DFT results

Crystal & System & Theory & Remark & Solute–vacancy binding energy for an adjacent Nb vacancy (positive = attraction) [eV] \\
\hline
P on Nb's site in amorphous Ni60Nb40 & mean over sites & r2SCAN & not checked against measurements; a learned potential made the glass; some hops differ from the host atom's; only 1 site gave a value; sites were chosen for an easy hop of the host's atom & 0.08 \\
Ga_Nb in a-NbN & mean over sites & PBEsol on r2SCAN geometries & not checked against measurements; a learned potential made the glass; some hops differ from the host atom's; only 2 sites gave a value; sites were chosen for an easy hop of the host's atom & 0.03 \\